DFT results

Compound; Symmetry; Case; Theory; Remark; Result
amorphous SiO2 surface with Si-CH3 species at an areal density of 4.1 nm⁻²; -; "C atom (in C2H4O2; bonded to 3 H and C) of reacted acetic acid (turned into C3H7O2 (with CH3 from the slab, on Si)), coverage 0.69 per nm²"; r2SCAN+rVV10; "one small patch, and a learned potential made the glass; other products may be lower"; "C–H bond length 1.09 Å; r(C-C) 1.51 Å; vertical distance above the highest heavy atom of the adsorbate-free surface 0.7 Å"
amorphous In-Ga-Zn oxide (In:Ga:Zn = 3:2:1); -; "O atom (bonded to 2 In and 1 Ga; 3.31 Å from the defect) at an O vacancy (charge 0; the missing O was bonded to 3 In and 1 Ga; nearest metals In at 1.4 Å, Ga at 2.1 Å, In at 2.3 Å, In at 2.6 Å and Zn at 3.3 Å)"; DFT (r2SCAN); "not checked against measurements; a learned potential made the glass; it may ionize in a larger cell; with the core hole its sign may differ"; "O 1s binding energy shift without final-state effects, relative to the O average in the defect-free film -0.29 eV; initial-state oxygen 1s core-electron binding energy minus that of the same atom without the defect 0.06 eV"
AlMe3 adsorbed on amorphous Si3N4 with 4.3 NH2 and 4.3 NH per nm²; -; coverage 0.86 per nm², intact; r2SCAN+rVV10; "one small patch, and a learned potential made the glass; the surface is metastable, as it has a lower form"; "min. d(Al–N), adsorbate Al to surface N 2.04 Å; largest change in aluminum-carbon bond length on adsorption 0.038 Å"
wurtzite AlN with Ca on 4.17% of the cation sites and Zr on 4.17% of the cation sites; -; stress-free, one quasi-random Al44Ca2Zr2N48 cell, single domain; r2SCAN+rVV10; not checked against measurements; "e33 1.73 C/m2; e31 -0.63 C/m2; e15 -0.33 C/m2; substrate-clamped piezoelectric coefficient (e31,f) -1.24 C/m2"
Al substituting for Ti in a stack of amorphous HfO2 sandwiched between Ti3AlC(001) electrodes; -; in the electrode's outer plane at interface 1, at a site bonded to 4 Al + 1 C + 1 O, 7.2×10¹³ per cm²; DFT (PBEsol); "one site in one model; the oxide holds a little charge at the Fermi level; only its sign was checked against measurements"; change in the barrier to electrons at the gate electrode (positive when the effective work function goes up) -0.03 eV
oxygen vacancy in 2:3:1 amorphous In-Ga-Zn oxide (In:Ga:Zn cation ratio); -; -; HSE06 (relaxed in HSE06); "a learned potential made the glass; probably too shallow; leaves out levels buried in the valence band; some of its traps are shallow in r2SCAN, and may ionise in a larger cell"; σ of the occupied KS defect level over sites, charge 0 0.44 eV
EtOH adsorbed on amorphous Si2N2O with 1.7 NH2, 3.4 OH and 3.4 NH per nm²; -; coverage 0.85 per nm², intact; r2SCAN+rVV10; "not checked against measurements; one small patch, and a learned potential made the glass; the surface is metastable, as it has a lower form"; E_ads (negative for stable adsorption) -0.95 eV
InGaZnO4 in the amorphous state; -; reaction Zn-O + H2O → Zn-OH + H-O of one molecule with one Zn-O bond, at one 2.06 Å bond picked as typical, with the attacked Zn bonded to 5 O, and the leaving O to 1 Ga, 1 Zn and 2 In at angles of 95°, 104° and 125° to the bond; r2SCAN+rVV10; "a learned potential made the glass; other bonds change too; the molecule falls apart with no barrier; includes a lasting rearrangement of the glass"; zero-point contribution to the energy of reaction (referenced to the isolated molecule and pristine glass) 0.13 eV
shorted MFM stack of RuAl(110)/o-Hf0.5Zr0.5O2(001) (Pca21)/RuAl(110); -; 6 cation planes thick, ordered alloy, CsCl-type RuAl strained to fit the film, abrupt single-domain model, polarization counted from cubic fluorite; r2SCAN+rVV10; not checked against measurements; "principal strain ε_min of the electrode constrained to the film lattice (negative if compressive) 1.6 %; algebraically larger principal strain of the electrode made commensurate with the film (compression negative) 3.4 %"
the second transition state in the aqueous cleavage of the Si-N bond of Si(NH2)3-NHSi(OH)3 (a cluster model of silicon nitride) by water (helped by H3PO4); -; "3 further explicit waters, etchant at 1 mol/L, associative path; at this point: 2 H transfers"; ωB97M-V/SMD//B3LYP-D4; -; "WBI(Si–N_leaving) 0.75; IAO charge on the central Si atom 1.72 e; IAO charge on the leaving N -1.20 e"
cod adsorbed on Ru(0001); -; cod: 1,5-cyclooctadiene; optB88-vdW//rev-vdW-DF2; the same calculation in rev-vdW-DF2 missed its lab check on binding energies; "adsorption Gibbs free energy ΔG_ads(T, p) at T = 200 °C and p = 10 Pa, harmonic approximation -0.73 eV; adsorption Gibbs free energy ΔG_ads(T, p) at T = 300 °C and p = 10 Pa, harmonic approximation -0.42 eV; adsorption Gibbs free energy ΔG_ads(T, p) at T = 400 °C and p = 10 Pa, harmonic approximation -0.11 eV"
O-doped wurtzite AlN with O on 6.25% of anion sites and charge-compensating vacancies on 2.08% of cation sites; -; (0001) film at -2% biaxial strain, Al47N45O3 cell, single domain; DFT (r2SCAN); the same calculation in r2SCAN+rVV10 missed its lab check; substrate-clamped piezoelectric constant d33,f in the out-of-plane direction 2.62 pm/V
wurtzite AlN with Mg on an Al site and O on an N site, paired, at the 180° domain wall on (11-20); -; the armchair inversion boundary, charge 0, defect at (0.333, 0.667, 0) and (0.333, 0.667, -0.5) of the non-polar parent's cell, one defect per 107 Å² of wall; r2SCAN+rVV10; -; "shortest Mg bond length at the most stable site at the domain wall 1.96 Å; Mg Bader charge at the energetically favored wall site 1.70 e; shortest O bond length at the most stable site at the domain wall 1.86 Å; O Bader charge at the energetically favored wall site -1.79 e; shortest bond distance around Mg in the more stable domain 1.99 Å; AIM charge of Mg (Bader partitioning) in the domain of lowest energy 1.70 e"
magnesium–gold neutral-atom pair in isolation; -; lowest electronic state found, relative to the separate atoms; scalar-relativistic PBE0; not checked against measurements; "pair potential V(r) at r = 2 Å -0.354 eV; pair potential V(r) at r = 2.2 Å -1.364 eV"
AlPd; No. 198; aluminum-on-palladium antisite defect; r2SCAN + defect scattering theory; not checked against measurements; residual resistivity increase per at.% of defects, dilute limit 15.0 μΩ cm per at.%
HfZrO4; Pc; La on Hf's site, polar orthorhombic phase, Hf and Zr in alternate (001) planes, charge +1, spin 1, about C1 symmetry, nucleus: O with 2 Hf at 2.14 to 2.20 Å, 1 Zr at 2.28 Å and 1 O at 2.31 Å, with the most spin; hybrid DFT (HSE06); "a lower, rearranged state exists; the defect's images may have set the spin's place"; "principal component of A(¹⁷O) with the smallest absolute value 19.6 MHz; ¹⁷O principal hyperfine coupling constant (middle by magnitude) 20.3 MHz; ¹⁷O principal hyperfine coupling constant (largest in magnitude) -124 MHz; A_iso^core(¹⁷O) 41.3 MHz"
Si(100)-(2×1), with one H on each dimer atom; -; reaction Si-H* + MoOCl4 → Si-(MoOCl4·H)*, 1.18 nm² cell; HSE06-D3(BJ)//r2SCAN+rVV10; r2SCAN+rVV10 missed its lab check on barriers; ETS − E(separated reactants) -0.25 eV
CuAu-I ordered GaInAs2; -; defect pair of an arsenic monovacancy and a hydrogen interstitial defect, In and Ga in alternate (001) planes (the real alloy is mostly random), charge 0, Cs symmetry, local vibrational mode: the highest of 3, mainly a stretch of Ga-H; RPBE at r2SCAN's lattice; the structure may be metastable in r2SCAN; ω_harm (64-site cell, 1 k-point) 1752 cm^-1
a-In–Ga–Zn–O with cation ratio In:Ga:Zn = 4:2:3; -; "O atom (bonded to 2 In and 2 Zn; 2.53 Å from the defect) at interstitial H (charge -1; as H on metal; nearest metals In at 1.8 Å, In at 2.1 Å, Zn at 2.5 Å, Ga at 2.5 Å and Zn at 3.2 Å)"; DFT (r2SCAN); "not checked against measurements; a learned potential made the glass; usually not the lowest form at this charge; without the cell's charged background, about 0.2 eV higher per unit of positive charge; with the core hole its sign may differ"; "O 1s binding energy shift without final-state effects, relative to the O average in the defect-free film -0.44 eV; initial-state oxygen 1s core-electron binding energy minus that of the same atom without the defect 0.09 eV"
hydroxylated monoclinic HfO2(001), with 7.6 bridging OH per nm², after adsorbing 3.8 HF per nm²; -; removal of one surface atom as H2O(g), 1.05 nm² cell; r2SCAN+rVV10; "not checked against measurements; an upper bound"; minimum removal energy over the sites sampled, any ligands coming from the surface 1.49 eV
the gas-phase ligand exchange BBr3 + BH3 → BHBr2 + BH2Br; -; -; ωB97X-D3(BJ); -; "molar entropy of the transition structure for elementary step 2 of 2 on the singlet PES relative to the separated reactants (298 K, 1 bar) -129.4 J/(mol K); zero-point part of the activation enthalpy with respect to the separated reactants in step 2 of the 2-step singlet mechanism 10.9 kJ mol⁻¹"
decomposition of surface-bound N2 to 2 surface-bound nitrogen atoms on Mo(110) already carrying 10.7 F per nm²; -; 1.12 nm² cell; harmonic transition-state theory on r2SCAN+rVV10//rev-vdW-DF2; "the same calculation in rev-vdW-DF2 missed its lab check on clean surfaces' barriers; the layer rearranges into a higher form than its reference, and a lower one may exist; the layer has a lower arrangement that the search missed"; "log10 of the rate constant of the forward reaction in s⁻¹ at 200 °C 4.2; log10 of the rate constant of the forward reaction in s⁻¹ at 300 °C 5.8; log10 of the rate constant of the forward reaction in s⁻¹ at 400 °C 6.9; log10 of the backward rate constant in site⁻¹ s⁻¹ at 300 °C and unit coverages -11.0"
3C-SiC; -; lithium at the carbon position; r2SCAN with HSE06 band edges; an unsure finite-size correction; "transition level ε(3+/2+) measured from the VBM 1.38 eV; transition level ε(3+/2+) measured down from the CBM 0.85 eV"
cubic BAs; F-43m; La on B's site; DFT (r2SCAN); -; "closest lanthanum–arsenic distance, charge state +1 2.58 Å; off-centre displacement of the La atom at charge +1 0.90 Å; closest lanthanum–arsenic distance, charge state 0 2.64 Å; off-centre displacement of the La atom at charge 0 0.90 Å"